Simulation summary

aluminium nitride (AlN), nickel on the aluminum site (Ni_Al), q = -2, 1 unpaired spin by DFT (r2SCAN) => Ni-N bond length (2 nearest N atoms) 2.00 Å, radial force constant k_r between Ni and each of its 2 nearest N neighbours 5.3 eV/Å², Ni–N distance (3rd nearest N atom) 2.03 Å, Ni–N bond-stretching force constant k (3rd closest N atom) 5.5 eV/Å², separation between nickel and its 4th closest neighboring nitrogen atom 2.31 Å, bond-stretching force constant k between Ni and its 4th closest N atom 0.6 eV/Å²
the reactant complex of the gas-phase protolysis TaH3Cp2 + HI → TaH3CpI + CpH, singlet by PBE0-D3(BJ)//ωB97X-D3(BJ) (remark: not checked against measurements) => enthalpy at 298 K with respect to the infinitely separated reactants -35.7 kJ/mol
the reaction SiH3Cl* → SiH3* + Cl* on Si-terminated MnP-type RhSi(011) (axes b < a < c) precovered with 4.4 PF3 per nm², 1.58 nm² cell by r2SCAN+rVV10//rev-vdW-DF2 (remark: the same calculation in rev-vdW-DF2 missed its lab check on clean surfaces' barriers; an adsorbed state may be short-lived) => forward barrier E_a,fwd, referenced to the adsorbed reactant 1.33 eV
3C-carborundum, nitrogen–vacancy defect pair (N_C–V_C), 3C host, defect with charge -1 and Cs point-group symmetry by HSE06 at r2SCAN's lattice => ⟨d(N–Si)⟩ over 3 Si neighbors of the defect N 1.795 Å
rs-SrO (16-f.u. supercell, 2 Sr replaced with Ba), one quasi-random cell, stress-free, space group Fmmm by r2SCAN+rVV10 (remark: not checked against measurements) => average length of the bonds to barium 2.674 Å, minimum Ba bond distance d_min 2.659 Å, effective coordination number of Ba 6, maximum displacement d_max of Ba from its ideal site 0.01 Å, average length of the bonds to strontium 2.584 Å, minimum Sr bond distance d_min 2.511 Å
the reaction HCHO* → CH2* + O* on Ir(111) precovered with 2.5 Me-amd per nm², 1.61 nm² cell, Me-amd: N,N'-dimethylacetamidinate by r2SCAN+rVV10//rev-vdW-DF2 (remark: the same calculation in rev-vdW-DF2 missed its lab check on clean surfaces' barriers) => forward barrier E_a,fwd, referenced to the adsorbed reactant 1.13 eV, reverse activation barrier from the separately adsorbed products 1.23 eV
h-boron nitride, beryllium–vacancy defect pair (Be_B–V_N), at the measured lattice, charge +2, atom: Be with 3 N at 1.56 to 1.89 Å, part of the defect by DFT (r2SCAN) => ground-state Bader charge of Be 1.68 e
reaction SiH3N(CH3)2* → N(CH3)2* + SiH3* on Si-terminated IrSi(011) (axes b < a < c) precovered with 2.5 CH2CHCH2 per nm², 1.57 nm² surface supercell by rev-vdW-DF2 (remark: this method missed its lab check on clean surfaces' barriers; the layer rearranges into a higher form than its reference, and a lower one may exist; it may split as it lands; the path may rise further; only an estimate, as no saddle converged) => forward barrier E_a,fwd, referenced to the adsorbed reactant 0.34 eV